Computed values

DFT-r2SCAN gives Ti2HfO5 (Cm) (under biaxial strain of +1.2% in the (001) plane) a D(E) averaged from about 0.4 eV below to about 0.4 eV above E_F of 0.365 states/eV per atom, an E_strained − E_unstrained of 3.856 meV per atom and an avg. in-plane stress (+ = tension) of 4.156 GPa.

DFT-PBEsol gives Ti5Si3C (P63/mcm) (+1.5% biaxial strain in the (0001) plane, other dimensions held) a D(E) averaged from about 0.4 eV below to about 0.4 eV above E_F of 0.586 states/eV per atom, an E_strained − E_unstrained of 7.834 meV per atom and an avg. in-plane stress (+ = tension) of 6.159 GPa.

DFT (LDA) gives MnS2 (Pa-3) a D(E) averaged from about 0.4 eV below to about 0.4 eV above E_F of 0.764 states/eV per atom, a spin polarization around the Fermi energy of -93.93 % and a largest atomic spin magnetic moment of 1.068 Bohr magnetons. Experimentally, MnS2 (pyrite, Pa-3) has an ordered moment of 5 μB (for Mn).

DFT-r2SCAN gives Nb3Mo3Co7 (R3m) (+2% uniaxial strain along [0001]) a D(E) averaged from about 0.4 eV below to about 0.4 eV above E_F of 1.159 states/eV per atom, an E_strained − E_unstrained of 6.277 meV per atom and a stress along the uniaxial loading direction (positive for tension) of 7.655 GPa.

rVV10 gives Ti3MoSe8 (P-6m2) (constrained to the W3MoSe8 lattice) a D(E) averaged from about 0.4 eV below to about 0.4 eV above E_F of 0.416 states/eV per atom.

rSCAN gives Li2MnTa3O8 (R3m) (+3% axial strain along [0001] at fixed cross-section) a D(E) averaged from about 0.4 eV below to about 0.4 eV above E_F of 0.280 states/eV per atom, a spin polarization around the Fermi energy of 8.21 % and a largest atomic spin magnetic moment of 4.344 Bohr magnetons.

DFT-r2SCAN gives HfNbN2 (C2) a D(E) averaged from about 0.4 eV below to about 0.4 eV above E_F of 0.317 states/eV per atom and an energy relative to the ordered C2/m structure of 32.69 meV per atom.

revTPSS gives Hf3NbO8 (Amm2) (remark: doubtful) a D(E) averaged from about 0.4 eV below to about 0.4 eV above E_F of 0.303 states/eV per atom.

DFT-PBEsol predicts that tetragonal La4Ni3O10 has a D(E) averaged from about 0.4 eV below to about 0.4 eV above E_F of 0.235 states/eV per atom and a spin polarization around the Fermi energy of -4.69 %.

DFT-r2SCAN gives In2SbBi (P4mm) (remark: doubtful) a D(E) averaged from about 0.4 eV below to about 0.4 eV above E_F of 0.244 states/eV per atom.

AM05 predicts that Pd2Ni6Ge7Si (Pm) (under biaxial strain of +1% in the (001) plane) has a D(E) averaged from about 0.4 eV below to about 0.4 eV above E_F of 0.310 states/eV per atom.

PBE+D3 predicts that Ag8SbAs3 (Amm2) (constrained to the Cu8SbAs3 lattice) has a D(E) averaged from about 0.4 eV below to about 0.4 eV above E_F of 0.271 states/eV per atom.

RPBE gives Li9Pb4 (P63/mmc) a D(E) averaged from about 0.4 eV below to about 0.4 eV above E_F of 0.270 states/eV per atom.

PBE+rVV10L predicts that RuNbO4 (Cmmm) has a D(E) averaged from about 0.4 eV below to about 0.4 eV above E_F of 0.626 states/eV per atom and a largest atomic spin magnetic moment of 0.429 Bohr magnetons.

DFT-r2SCAN gives Pb3C2Ge (P63mc) (remark: doubtful: the average over energy may be far from the value at the Fermi level itself, and can even change the other way) a D(E) averaged from about 0.4 eV below to about 0.4 eV above E_F of 0.271 states/eV per atom.

BLYP gives Pt3Ni5Ge3Si5 (Pm) (+0.5% biaxial strain in the (001) plane) a D(E) averaged from about 0.4 eV below to about 0.4 eV above E_F of 0.297 states/eV per atom.